Calculated properties

RbK2SnSb3 (Cm) / r²SCAN+rVV10 / imaginary dielectric function ε_2 (interband only) at 0.5 eV 1.3 / imaginary dielectric function ε_2 (interband only) at 0.75 eV 0.86 / imaginary dielectric function ε_2 (interband only) at 1 eV 0.72 / imaginary dielectric function ε_2 (interband only) at 1.25 eV 2.2 / imaginary dielectric function ε_2 (interband only) at 1.5 eV 3.1 / imaginary dielectric function ε_2 (interband only) at 2 eV 5.9
Cu6AuGe2 (Immm) / r2SCAN / imaginary dielectric function ε_2 (interband only) at 3 eV 12 / imaginary dielectric function ε_2 (interband only) at 5 eV 8.1
SrAu2InAl (P4/nmm) / r2SCAN / imaginary dielectric function ε_2 (interband only) at 0.5 eV 107 / imaginary dielectric function ε_2 (interband only) at 0.75 eV 48 / imaginary dielectric function ε_2 (interband only) at 1 eV 35 / imaginary dielectric function ε_2 (interband only) at 1.25 eV 25 / imaginary dielectric function ε_2 (interband only) at 1.5 eV 24 / imaginary dielectric function ε_2 (interband only) at 2 eV 16
Mg4RhIn3 (P4/mmm) / r2SCAN / imaginary dielectric function ε_2 (interband only) at 3 eV 9.6 / imaginary dielectric function ε_2 (interband only) at 5 eV 2.7